Calculated properties

Q: What does r2SCAN give for an excess Hf atom in non-crystalline Ir45Ta55 (seeded in the largest open-volume sites and relaxed, site-averaged) (remark: not checked against measurements; a learned potential made the glass)?
A: The solution energy (against bulk Hf) is 0.33 eV and the solution energy at the easiest hop's saddle (against bulk Hf) is 1.87 eV.

Q: What does HSE06 give for Tc at the Ti position in tetragonal SrTiO3 (I4/mcm, #140) (charge -1, spin 1, about C2h symmetry, nucleus: Ti with 6 O at 1.87 to 2.00 Å, 3.88 Å from the atom with the most spin, mean of 2 alike) (remark: hardly checked against measurements for such a metal; some of the distortion may be the host's own)?
A: The isotropic ⁴⁷Ti hyperfine coupling a is -0.42 MHz and the axial ⁴⁷Ti hyperfine coupling b (A∥ = a + 2b) is -0.54 MHz.

Task: estimate the r2SCAN result for an O atom (bonded to 1 In and 2 Ga; 3.35 Å from the defect) at an O vacancy (charge 0; the missing O was bonded to 2 In and 2 Zn; nearest metals Zn at 1.4 Å, In at 1.8 Å, Zn at 2.3 Å, In at 3.1 Å and Zn at 3.2 Å) in amorphous In-Ga-Zn oxide (In:Ga:Zn = 1:3:2) (remark: such values missed their lab check; a learned potential made the glass).
Answer: quadrupole coupling C_Q of ¹⁷O -2.46 MHz and field-gradient asymmetry η 0.79

Q: What does transition-state theory on rev-vdW-DF2//r2SCAN+rVV10 give for the etch step (*Si)3CH + HCl(g) → (*Si)3CCl + H2(g) (HCl replacing H) on 4H-SiC(000-1), with one H on each top C atom (0.98 nm² cell) (remark: r2SCAN+rVV10 missed its lab check on barriers; on the hexagonally stacked one of this polytype's two terraces)?
A: The log10 of the rate of crossing the barrier in s⁻¹ (from the gas at 1 Torr, per free site, 25 °C) is -45.8, the log10 of the rate of crossing the barrier in s⁻¹ (from the gas at 1 Torr, per free site, 250 °C) is -24.3, the log10 of the rate of crossing the barrier in s⁻¹ (from the gas at 1 Torr, per free site, 600 °C) is -12.6, the log10 of the rate constant of crossing the barrier in s⁻¹ (from the adsorbed state, 25 °C) is -39.5 and the log10 of the rate constant of crossing the barrier in s⁻¹ (from the adsorbed state, 250 °C) is -17.1.

Q: What does optB88-vdW//rev-vdW-DF2 give for the reaction Ru(MeCp)2* + H* → Ru(MeCp)* + MeCpH* on Ru(0001) precovered with 10.1 H per nm² (1.59 nm² cell, MeCpH: 1-methylcyclopentadiene) (remark: the same calculation in rev-vdW-DF2 missed its lab check on clean surfaces' barriers; the search may have missed a lower arrangement of the layer; the path may rise further; only an estimate, as no saddle converged)?
A: The activation barrier from the separately adsorbed reactants is 1.16 eV.

Q: What does r2SCAN on HSE06 geometries give for Be on Ga's site next to Mg on Ga's site in β-Ga2O3 (C2/m) (charge -1, spin 1/2, on the Ga site with 4 O at a mean 1.84 Å and the Ga site with 6 O at a mean 2.00 Å, about C1 symmetry, nucleus: O with 1 Be at 1.66 Å and 2 Ga at 1.93 Å, 2.63 Å from the atom with the most spin) (remark: in a test radical the isotropic part was over 25% off the all-electron value)?
A: The isotropic ¹⁷O hyperfine coupling a is -8.29 MHz and the axial ¹⁷O hyperfine coupling b (A∥ = a + 2b) is -11.1 MHz.

Q: What does rev-vdW-DF2 give for the GaSe-type In2SSe bilayer (upper layer Se-In-In-S, lower layer S-In-In-Se, from the bottom) sliding from AbbA BccB to AbbA CaaC stacking (stacking sequence read from the bottom up, capital letters denote anions) (remark: not checked against measurements)?
A: The lattice constant (fixed at the lone layer's) is 3.957 Å, the change in the electrostatic potential step (vacuum above minus below) is 31.7 mV, the switchable 2D polarization (half the magnitude of the change in the vertical dipole per area) is 0.140 pC/m, the 2D elastic constant C11 of one layer is 55.1 N/m and the 2D elastic constant C12 of one layer is 15.1 N/m.

Q: What does r2SCAN+rVV10 give for a C atom (in C9H17N2Zr; bonded to H, 2 C and Zr; one of 5 alike) of the adsorbed product of the step ZrCp(NMe2)3 → Zr(C5H5)(NMe2)2* + NMe2* on clean (10-10) surface of wurtzite ZnO (coverage 0.75 × 10¹⁴ cm⁻²) (remark: the product may have lower forms)?
A: The bond length C-H is 1.08 Å, the bond length C-C is 1.41 Å, the bond length C-Zr is 2.55 Å and the height above the adsorbate-free surface's top heavy atom is 3.0 Å.

Q: What does r2SCAN give for O interstitial in amorphous In-Ga-Zn-O (In:Ga:Zn = 4:2:3) (at a site where it rests at charge 0 as a peroxide ion, with O bonded to In at 2.14 Å, In at 2.25 Å, In at 2.34 Å, and O bonded to In at 2.15 Å) (remark: a learned potential made the glass; not checked against measurements, and a related check on crystals missed; a single hole may be bound too weakly; one site in one model; includes a lasting rearrangement of the glass)?
A: The transition level below conduction band (-1/-2) is 0.64 eV and the transition level above valence band (-1/-2) is 0.48 eV.

Q: What does transition-state theory on HSE06-D3(BJ)//r2SCAN+rVV10 give for the reaction GeH3CH3(g) → GeH2CH3* + H* (dissociative adsorption) at the two atoms of one dimer (bare Ge and bare Ge) on otherwise H-covered Ge(001)-2×1 (2.56 nm² cell) (remark: r2SCAN+rVV10 missed its lab check on barriers)?
A: The log10 of the rate of crossing the barrier in s⁻¹ (from the gas at 1 Torr, per free site, 300 °C) is 1.3, the log10 of the rate of crossing the barrier in s⁻¹ (from the gas at 1 Torr, per free site, 400 °C) is 1.4, the log10 of the rate of crossing the barrier in s⁻¹ (from the gas at 1 Torr, per free site, 500 °C) is 1.4, the log10 of the rate constant of crossing the barrier in s⁻¹ (from the adsorbed state, 300 °C) is 6.8, the log10 of the rate constant of crossing the barrier in s⁻¹ (from the adsorbed state, 400 °C) is 7.6 and the log10 of the rate constant of crossing the barrier in s⁻¹ (from the adsorbed state, 500 °C) is 8.2.

Q: What does LC-ωPBE-D3(BJ)/SMD//B3LYP-D4 give for the aqueous cleavage of the Si-Si bond of SiH2F-SiH3 (a cluster model of silicon) by NH2O⁻ (3 further explicit waters, etchant at 1 mol/L, associative path) (remark: this method missed its lab check; no saddle was found, so a constrained structure stands in for it)?
A: The Gibbs energy of the first transition state relative to the separated reactants (Si-O forms, 25 °C) is 29.4 kJ/mol.

Q: What does harmonic transition-state theory on RPBE//rev-vdW-DF2 give for the reaction Cu(P(CH3)3)(Cp)* → Cu(Cp)* + P(CH3)3* on Al-terminated θ-CuAl2(001) precovered with 6.0 C2H5 per nm² (1.83 nm² surface supercell) (remark: the surface itself rearranges; the layer rearranges into a higher form than its reference, and a lower one may exist; the search may have missed a lower arrangement of the layer; getting through the layer probably has a higher barrier; may be too fast, as any rise to the separated fragments isn't counted)?
A: The log10 of the reaction probability per collision from the gas (300 °C, if the layer doesn't block it) is -38.1.